Calculated properties

initial complex of IrH<sub>2</sub>F<sub>4</sub> with AlH<sub>3</sub> on the gas-phase ligand-exchange pathway to IrH<sub>3</sub>F<sub>3</sub> + AlH<sub>2</sub>F, doublet state; ωB97X-D3(BJ); r(Ir–F) of the scissile bond: 2.07 angstrom; bond order (Mayer) of the Ir–F bond broken on going from reactants to products: 0.36; r(Al–H) of the scissile bond: 1.57 angstrom; bond order (Mayer) of the Al–H bond broken on going from reactants to products: 0.96; Ir-H internuclear distance for the bond formed in going from reactants to products: 3.82 angstrom; Mayer bond order of the Ir–H bond formed in the reaction: 0.00
cleavage of the Ge–O bond by aqueous OH⁻ in the Ge(OH)<sub>3</sub>-OGe(OH)<sub>3</sub> cluster model of GeO<sub>2</sub>, explicit solvation by 2 further H2O, 1 mol dm⁻³ etchant, by an associative mechanism; ωB97M-V/SMD//B3LYP-D4 (remark: this method missed its lab check); free energy of activation ΔG<sub>act</sub> (25 °C, max. rise from reactants or any prior minimum): 33.2 kJ mol⁻¹; common logarithm of the transition-state theory (TST) rate per bond per second in 1 molar etchant at 25 °C: 7.0
C on O's site with added H near the interface of amorphous SiO2 on amorphous InGaZnO4 (model 2), 3.7 Å into the amorphous InGaZnO4 from interface 1; HSE06 (remark: one site in one model; includes a wider rearrangement of the stack; an unsure charge correction; the passivant doesn't stay bonded at the defect; its depth differs with its charge; not checked against measurements); passivation energy with respect to molecular H<sub>2</sub> for E<sub>F</sub> at midgap of amorphous InGaZnO<sub>4</sub> (exothermic < 0): -1.10 eV
Se_P-doped InAlP<sub>2</sub> (P-4m2) at 6.25% site fraction, 1.4×10²¹ Se/cm³, ordered alloy supercell, periodic charge-neutral doping, pristine r2SCAN lattice constants, SOC not included; TASK on r2SCAN geometries (remark: the same calculation in HSE06 missed its lab check; the band edge that is followed isn't the host's outermost in this method); computed doping-induced band gap change between the host-like band edges: -0.014 eV
transition state of the gas-phase protolysis MoCp2Cl2 + N2H4 → Mo(NH2NH)CpCl2 + CpH, triplet channel, reaction step 1 of 2; ωB97X-D3(BJ); r(Mo–C) of the scissile bond: 2.71 angstrom; bond order (Mayer) of the Mo–C bond broken on going from reactants to products: 0.60; r(H–N) of the scissile bond: 1.04 angstrom; bond order (Mayer) of the H–N bond broken on going from reactants to products: 0.83; Mo-N internuclear distance for the bond formed in going from reactants to products: 2.13 angstrom; Mayer bond order of the Mo–N bond formed in the reaction: 1.10
aqueous hydrolysis of the germanium model compound Ge(GeH<sub>3</sub>)(OH)<sub>2</sub>-GeH<sub>3</sub> at the Ge-Ge bond, in neat water with 2 additional explicit waters, direct route without adduct formation; r2SCAN-D4/SMD//B3LYP-D4 (remark: this method missed its lab check); Gibbs free energy of association of the separated reactants into the reactant complex at 25 °C: 8.7 kJ mol⁻¹; ΔG(TS1) vs. separated reactants (Ge-O forms, Ge-Ge breaks, H transfer, 25 °C): 132.0 kJ mol⁻¹; Gibbs free energy of the intermediate (bond cleaved, new group on the central atom) relative to the separated reactants at 25 °C: 117.2 kJ mol⁻¹; G(product complex) − G(separated reactants) at 25 °C: 2.8 kJ mol⁻¹
hexagonal niobium disilicide (NbSi<sub>2</sub>) (space group P6<sub>2</sub>22, hexagonal), suspended 0.48 nm diameter [0001]-oriented nanowire, wire stoichiometry Nb<sub>3</sub>Si<sub>5</sub>, 8 atoms in the 1D unit cell; PBEsol on rescaled r2SCAN geometries (remark: not checked against measurements; partly reconstructed from the ideal cut); per-atom excess energy E<sub>exc</sub> vs. bulk (0 K, extra atoms vs. Nb metal): 1.710 eV atom⁻¹; excess energy per unit nominal surface area at 0 K with metallic niobium as the reference for surplus atoms: 2.24 J/m2
elemental silicon-I, sulfur-platinum pair (S<sub>Si</sub>–Pt<sub>Si</sub>), charge 0, spin 1, about C3v symmetry, nucleus: Si with 4 Si at 2.36 Å, 3.8 Å from the atom with the most spin, mean of 6 alike; r2SCAN on HSE06 geometries (remark: the ground state is unsure; sensitive to the k-mesh; rough, as it's sensitive to the k-mesh; the isotropic part lacks core polarization); ²⁹Si Fermi contact term: -21.4 MHz; ²⁹Si anisotropic hyperfine parameter b (with A∥ = a + 2b): -1.82 MHz
hydroxyl-covered monoclinic ZrO<sub>2</sub>(-111) with a bridging OH density of 4.5 × 10¹⁴ cm⁻², adsorbed product of the step O-Hf(NEtMe)3* + H2O → O-Hf(NEtMe)2(OH)* + HNEtMe (earlier: Hf(NEtMe)4 binds at O-H and loses NEtMe as HNEtMe), coverage 0.75 × 10¹⁴ cm⁻²; r2SCAN on r2SCAN+rVV10 geometries (remark: the product may have lower forms); E<sub>vac</sub>(with adsorbate) − E<sub>vac</sub>(without adsorbate): -0.25 eV
monoclinic indium gallium zinc oxide (InGaZnO<sub>4</sub>) (space group P2/m, monoclinic), zinc-lithium pair (Zn<sub>Ga</sub>–Li<sub>Zn</sub>), Ga and Zn ordered in rows, charge -1, spin 1/2, about C1 symmetry, nucleus: Zn with 4 O at 1.97 to 1.99 Å, 1.97 Å from the atom with the most spin; PBEsol on HSE06 geometries; ⁶⁷Zn quadrupolar coupling constant C<sub>Q</sub>: -4.47 MHz; net spin within the atom's Voronoi cell: 0.013 electrons
InGaZnO4 (R3m) with Sc on 11.1% of the In sites (1.4×10²¹ cm⁻³), crystal with Ga and Zn in separate layers, periodic array of neutral dopants, at the undoped r2SCAN lattice, no spin-orbit coupling; TASK on r2SCAN geometries (remark: the same calculation in HSE06 missed its lab check); computed doping-induced band gap change between the host-like band edges: 0.128 eV
the reactant complex of the gas-phase protolysis Sn(N(CH3)2)4 + CH3OH → Sn(N(CH3)2)3(CH3O) + HN(CH3)2, singlet; ωB97X-D3(BJ); H-N internuclear distance for the bond formed in going from reactants to products: 1.84 angstrom; Mayer bond order of the H–N bond formed in the reaction: 0.04
amorphous ternary oxide containing indium and gallium in a mole ratio of 1 to 2, In atom (neighbours O at 2.09, 2.12, 2.13, 2.26, 2.35 and 2.62 Å; nearest metal Ga at 3.10 Å; 5.3 Å from the defect) at an O vacancy (charge +1; the missing O was bonded to 1 In and 2 Ga; nearest metals Ga at 2.0 Å, In at 2.0 Å, Ga at 2.5 Å, Ga at 3.0 Å and Ga at 3.4 Å); r²SCAN (remark: a learned potential made the glass; this form is never the stable one in HSE06); local s spin magnetization inside the PAW sphere: 0.003 electrons; p-projected spin density integrated over the atomic PAW sphere: 0.001 electrons; d spin density integrated over the atom's PAW sphere: 0.000 electrons
Ni at the Cu(111)/C-terminated 3C-SiC(-1-1-1) coincidence interface, A = 0.72 nm² per solute, coincidence lattice of 13:9 surface meshes, azimuthal rotation 13.9°, SiC strained by -1.4% and -1.4%; RPBE (remark: the same calculation in r2SCAN missed its lab check; an idealized interface, with no sites tried inside the SiC; includes a transfer of charge that parted faces wouldn't have); Rice-Wang strengthening energy per solute atom (positive = strengthening, negative = embrittling), solute remaining on the SiC surface: 0.25 eV
amorphous Ga-Zn oxide (Ga:Zn = 1:2), Zn atom (bonded to 4 O; 3.90 Å from the defect) at interstitial H (charge -1; as a hydroxyl; nearest metals Zn at 2.5 Å, Ga at 2.5 Å, Zn at 2.6 Å, Zn at 2.7 Å and Zn at 3.0 Å); r²SCAN (remark: such values missed their lab check; a learned potential made the glass; metals trap two of the electrons, and in HSE06 such forms are almost never as stable as charge +1; includes a lasting rearrangement of the glass); zinc-67 quadrupolar coupling C_Q: 29.1 MHz; EFG asymmetry parameter η: 0.75
fluorinated bixbyite Y2O3(111), with 3.1 bridging F per nm², Cl atom (bonded to 3 Y of the surface) of reacted MoO2Cl2 (split into ClMoO2 (on O and Y) and Cl (on Y)), coverage 0.52 per nm²; HSE06 ΔSCF on r2SCAN+rVV10 geometries (remark: its lab check passed, but had no case like this; other products may be lower); BE(Cl 2p3/2) relative to E<sub>vac</sub> of the surface prior to adsorption (single-line experimental calibration): 203.05 eV